KMnVO4 (P321); PBEsol; calculated density: 3.13 g/cm3
ferric fluoride (FeF3) (R3); r2SCAN+U; magnetic moment per atom: 0.00 μB/atom
ReTcCoP (I-4); r2SCAN; formation energy per atom: -0.26 eV atom⁻¹
Li2HgO2 (I4/mmm); HSE06; calculated band gap: 4.08 eV